DFT results

Formula  Symmetry  System  Functional  Result
ScNa3Cl6  R-3  same cell size and shape as Na3LuCl6  DD-RSH-CAM  computed smallest valence-to-conduction band gap at the same k-point 8.386 eV
Ba3TaS6  C2/m  -  TM  computed band-gap energy 0.0 eV
Ta2Mo5  R-3m  +2% biaxial strain in the (10-10) plane  PET-OMat-S (machine-learned potential)  mean atomic volume 17 Å3/atom
IrNiSi  P4/nmm  -  PET-OMat-S (machine-learned potential)  arithmetic mean of the Voigt and Reuss shear moduli 73.99 GPa; VRH Young's modulus 199.5 GPa; c11 255.1 GPa; c12 187.8 GPa; c13 186.8 GPa; c33 372.1 GPa
Ti7MnB8  Cm  -  r2SCAN meta-GGA  mean density of states in a window of roughly ±0.4 eV centred on EF 0.399 states/eV per atom
Cu5Au4Co  P3m1  -  r2SCAN meta-GGA  ρ_calc 13.48 g cm⁻³; mean nearest-neighbor separation 2.613 angstrom; length of lattice vector a 2.751 angstrom; cell parameter along the c axis 21.88 angstrom; mean Au-site bond distance (CN = 12) 2.826 angstrom
Co2Ni3Cu2Al7  Amm2  -2% biaxial strain in the (010) plane  r2SCAN meta-GGA  mean density of states in a window of roughly ±0.4 eV centred on EF 0.352 states/eV per atom; total energy per atom referenced to zero strain 11.78 meV atom⁻¹; half-trace of the in-plane stress tensor (compression negative) -8.261 GPa
Sn3Si2GeN8  Cm  -  DD-RSH-CAM  computed band-gap energy 2.7 eV
TlHg2CsTe4  I222  -  r2SCAN meta-GGA  bulk modulus B 12 GPa
CoBaSe2O8  R-3  FM configuration  HSE06 hybrid DFT  magnetization M 0.2 Bohr magnetons per atom
MnFe2Pb3  Cmmm  -  HSE06 hybrid DFT  formation energy 0.2 eV/atom
SrCaFeN2  C2/m  -1.5% uniaxial strain along [100]  HSE06 hybrid DFT  magnetization M 0.0 Bohr magnetons per atom